Ag₄Au₂Cu (Immm, orthorhombic)
functional: DFT (r2SCAN)
density of electronic states g(E) within roughly 0.4 eV on either side of the Fermi level: 0.252 states/eV per atom

CdRh4Zn2Ge (P4/mmm)
functional: DFT (LDA)
density of electronic states g(E) within roughly 0.4 eV on either side of the Fermi level: 0.383 states/eV per atom

SnPtGe (F4̄3m, cubic), Al-on-Ge substitution, on 1 of 8 sublattice sites
functional: hybrid DFT (HSE06)
remark: doubtful
density of electronic states g(E) within roughly 0.4 eV on either side of the Fermi level: 0.259 states/eV per atom

Sr4Pt2Pd (R-3m)
functional: hybrid DFT (HSE06)
density of electronic states g(E) within roughly 0.4 eV on either side of the Fermi level: 0.262 states/eV per atom
Voigt–Reuss–Hill shear modulus: 19.79 GPa
isotropic Young's modulus in the Voigt–Reuss–Hill (VRH) scheme: 51.14 GPa
elastic tensor component C11: 66.63 GPa
elastic tensor component C12: 27.10 GPa
elastic tensor component C13: 30.56 GPa

L12 PdCu₃, Au-on-Cu substitution, 3.7% Au doping
functional: DFT (r2SCAN)
density of electronic states g(E) within roughly 0.4 eV on either side of the Fermi level: 0.339 states/eV per atom

Sc₃Bi₂Se (C2/m, monoclinic), neutral Bi vacancy (site 3 of 3), 36 atoms/cell
functional: DFT (LDA)
density of electronic states g(E) within roughly 0.4 eV on either side of the Fermi level: 0.538 states/eV per atom

Sc₃Sb₂Te (P6₃/mmc, hexagonal), neutral antisite Te on the Sc sublattice (next to 6 Sb), 48 atoms/cell
functional: DFT (LDA)
density of electronic states g(E) within roughly 0.4 eV on either side of the Fermi level: 0.538 states/eV per atom

ordered YAs₀.₇₅Sb₀.₂₅ (Cmmm, orthorhombic), neutral As vacancy (site 1 of 2), 32 atoms/cell
functional: DFT (r2SCAN)
density of electronic states g(E) within roughly 0.4 eV on either side of the Fermi level: 0.158 states/eV per atom